formula  space group  system  theory  result
K2ZrSi3O9  P63/m, hexagonal  -  r2SCAN meta-GGA  electron Frohlich coupling 3.10; electron polaron binding 187 meV; electron polaron mass 1.0 m_e; hole Frohlich coupling 10.7; mean longitudinal polar phonon 58 meV
theta-AlF3  -  300 K  r2SCAN meta-GGA  median free path (heat carriers) 7.2 nm; median speed (heat carriers) 3.3 km/s; median lifetime (heat carriers) 2.3 ps